Calculated properties

Ag3O2Zn (Pmm2, No. 25) by DFT (r2SCAN) → heat of formation -0.6 eV per atom
Ba3Cu2O5 (Cm, No. 8) by DFT (r2SCAN) → heat of formation -2.0 eV per atom
Cs3I4Tl (R-3m, No. 166) by r2SCAN+rVV10 → heat of formation -1.5 eV per atom
CoGeMo2Se6 (Pm, No. 6) by r2SCAN+rVV10 → heat of formation -0.5 eV per atom
BaO4Pt3 (Pm-3n, No. 223) by DFT (r2SCAN) → heat of formation -1.1 eV per atom
CeCl6Mn (P2/c, No. 13) by hybrid DFT (HSE06) → heat of formation -1.8 eV per atom
BiC (C2/m, No. 12) by r2SCAN+rVV10 → heat of formation 1.0 eV per atom
Co3Rh2Pd (R32) by DFT (r2SCAN) → heat of formation 0.1 eV per atom